r²SCAN predicts that AlCuGe (R-3m) has a formation energy from the elements of -0.03 eV per atom.
optB88-vdW gives BSe (R3m) a net magnetic moment μ of 0.00 μB/atom.
rev-vdW-DF2 gives stibioclaudetite (SbAsO3) (P21/c) a formation energy from the elements of -1.35 eV per atom.
PBEsol gives Si: the Si(001) surface with 1 C, 3 O and 2 H added, structure c2b8c0 an energy relative to the starting structure of -5.45 eV.
r²SCAN gives CaSn(BO2)(BO3) (P1) (no spin) a ρ_calc of 3.33 g/cm3 and an atomization energy per atom of 5.94 eV per atom.
r2SCAN+rVV10 predicts that Ca2Mg2CuP3 (P-6m2) has a formation energy from the elements of -0.91 eV per atom.
band alignment in G0W0 (on r2SCAN's bands) gives the (0001) surface of CsAs4O6Br (P6/mmm) a G0W0 ionization potential of 7.80 eV and a G0W0 electron affinity of the most stable surface of 2.58 eV.
HSE (33% exact exchange) predicts that GaN with 15% AlN, doped with 10^16.2 cm⁻³ Mg, grown at 950 °C with anion share 1 has an acceptor level above the valence band maximum of 0.528 eV.